First-principles data

formula; space group; case; method; remark; result
Ag8Si (silver silicide); I4/mmm; -; r2SCAN; -; "D_calc 9.672 g/cm³; mean nearest-neighbour distance 2.851 Å; a-axis length 8.649 Å; c lattice constant 4.090 Å; mean distance between the silicon site and the 12 closest atoms 2.864 Å"
Ti3Sn; P63/mmc; on the lattice of Hf3Sn; PBEsol; -; "mean nearest-neighbour distance 3.032 Å; mean distance between the titanium site and the 12 closest atoms 3.089 Å"
TiCl2; Fmm2; -; LDA; doubtful; hole eff. mass (directional harmonic avg.) 0.859 m0
Fe7Pt2Co5; P4/mmm; -; PET-OMat-S (machine-learned potential); -; "isotropic shear modulus μ (Hill approximation) 74.96 GPa; E_VRH 198.2 GPa; elastic stiffness c11 253.3 GPa; elastic stiffness c12 140.2 GPa; elastic stiffness c13 159.7 GPa; elastic stiffness c33 244.5 GPa"
Li2ZnGeTe4; I-42m; -; SevenNet-l3i5 (machine-learned potential); without LO-TO splitting; top zone-centre optical mode 326 1/cm
YPtP (yttrium platinum phosphide); P-6m2; -; PET-OMat-S (machine-learned potential); -; mean atomic volume 19.2 A^3/atom
Cd2Mg3S3Se2; Imm2; ε_biax = +1.6% in the (010) plane; optB88-vdW; -; computed Eg^dir 1.931 eV
CdGeCl4; C2/m; -; rev-vdW-DF2; -; formation energy from the elements -1.07 eV/atom
Mn2RuAuSb2 (manganese ruthenium gold antimonide); P-4m2; uniaxially strained by +3% along [110]; PBEsol; -; "density of states within about 0.2 eV of the Fermi energy 0.512 states/eV per atom; degree of spin polarisation around EF 52.52 %; maximum site-projected spin moment 3.596 μB; strain energy Es 3.005 meV/atom; uniaxial tensile stress (negative in compression) 1.685 GPa"
Hf5BSn3; P63/mcm; -; SevenNet-0 (machine-learned potential); -; mean atomic volume 20.1 A^3/atom
Mg2HgZnS4 (magnesium mercury zinc sulfide); R3m; -; PBEsol; -; computed Eg^dir 1.022 eV
HgO (mercury oxide); P63mc; -; MS-PBEl; -; relative energy (rocksalt phase = 0) -60.67 meV/atom